Computed values

compound; symmetry; case; functional; remark; calculated band gap [eV]
CNi2; P-62m, No. 189; on the lattice of Ni2B; hybrid DFT (HSE06); -; 0.00
Cu2S4SiSn; I-42m, No. 121; on the lattice of Cu2CoSiS4; HISS; doubtful; 0.21
InN7Sc6; Immm, No. 71; -; hybrid DFT (HSE06); -; 1.41
ZrWSi; Ima2; -; hybrid DFT (HSE06); -; 0.00